Calculated properties

clean (111) surface of iridium, surface Ir atom (bonded to 9 Ir, and to C of the adsorbate; 0.1 Å above the adsorbate-free surface's top heavy atom) beside reacted MgCp2 (split into C5H5Mg (on Ir) and C5H5 (on Ir)), surface concentration Γ = 0.98 nm⁻² by RPBE ΔSCF on r2SCAN+rVV10 geometries (remark: its lab check passed, but had no case like this; other products may be lower) → binding energy of the Ir 4f7/2 photoemission line (zero at the Fermi level, calibrated using one measured line) 60.52 eV, iridium 4f7/2 core-electron binding energy shift (ΔCEBE) from the same level in the substrate -0.29 eV